Simulation summary

With PBEsol, we obtain for AlLaLi2O4 (I-42m) (+2.4% (110) biaxial strain) (remark: without LO-TO splitting) a highest-frequency Γ mode without LO–TO splitting of 668 cm^-1.

With LDA, we obtain for ScSCl (Pmmn) a theoretical energy band gap of 1.7 eV.

With PBEsol, we obtain for YRh2B2C (I4/mmm) a product of resistivity and electron mean free path along the c direction of 13.85 10⁻¹⁶ Ω m².

With PBEsol, we obtain for Ga3AlP2Sb2 (P3m1) (+1% uniaxial strain along [11-20]) (remark: without LO-TO splitting) a highest-frequency Γ mode without LO–TO splitting of 416 cm^-1.